DFT results

At the r2SCAN meta-GGA level, the neutral point defect V(O) (site 1 of 2) in monoclinic CuAsO₄ (space group C2/c) (36-atom cell, from the pure elements) shows a formation energy of 2.06 eV. According to HSE03, the point defect Hf(Mo) (site 1 of 5) in tetragonal Mo₅WTa (space group I4mm) (1 in 25) has a density of states within about 0.4 eV of the Fermi level of 0.406 states/eV per atom. According to r2SCAN meta-GGA, a slab model of the (100) surface of CoZr₂Sc (about 9 Å thick (on the ordered crystal's own axes), with Ni for the outermost Co) has a density of states within about 0.2 eV of the Fermi level of 1.225 states/eV per atom. At the PBEsol+D3(BJ) level, a (100)-oriented surface of tetragonal AlSb (space group P4₂/mnm) (7.5 Å film) (remark: doubtful: it includes the strain energy of another functional's geometry) shows a surface energy of 0.36 J/m². At the optB86b-vdW level, the point defect W(In) in cubic InTe (space group Fm3̄m) (1 in 16) shows a density of states within about 0.4 eV of the Fermi level of 0.437 states/eV per atom. According to HSE06 hybrid DFT, As substituting for Se in Zn3Se2Te (space group I-4m2) (1 in 10) has a calculated widest gap near the Fermi level of 1.988 eV and a calculated gap between filled and empty levels of 0.000 eV. According to HSE06 hybrid DFT, rhombohedral Zr₅Sc₃N₈ (space group R3̄m) has a density of states within about 0.4 eV of the Fermi level of 0.227 states/eV per atom. According to HSE06 hybrid DFT, a neutral Ga vacancy (site 2 of 5) in Sr2MgGa7 (space group P-4m2) (30-atom cell) has a density of states within about 0.4 eV of the Fermi level of 0.246 states/eV per atom.